Computed values

Sr(NO3)2(221) slab (No. 205) | DFT (PBEsol) | surface energy γ: 0.26 J/m^2
yttrium titanium vanadium oxide (Y6TiV5O24) (No. 119) | r²SCAN+U | formation energy from the elements: -3.19 eV/atom
aluminum tin tantalum oxide (AlSnTaO6) (No. 102) | DFT (r2SCAN) | formation energy from the elements: -2.73 eV/atom
lutetium titanium nitride (LuTiN2) (No. 166) | DFT (r2SCAN) | calculated density: 9.29 g cm⁻³ | formation energy with respect to competing phases: 86 meV per atom | cohesive energy Ec: 6.54 eV/atom | electronic density of states at the Fermi level N(EF): 0.34 per eV per atom
BaSr3Bi2O (I4mm) | r²SCAN+rVV10 | calculated band gap: 1.04 eV
GaZr4Sn3Te2Se2 (No. 11) | DFT (r2SCAN) | calculated density: 7.40 g cm⁻³ | formation energy with respect to competing phases: 17 meV per atom | cohesive energy Ec: 4.65 eV/atom | electronic density of states at the Fermi level N(EF): 0.21 per eV per atom
intermetallic Ti6ZnAl(30-31) slab (No. 187) | DFT (r2SCAN) | surface energy γ: 1.96 J/m^2
Zn2(NH3)Se2 (No. 31), arsenic-on-selenium substitution | r²SCAN+rVV10, against HSE06's band edges | dopant acceptor level above the VBM: 0.96 eV | depth of the deepest CTL from the closest band edge: 0.96 eV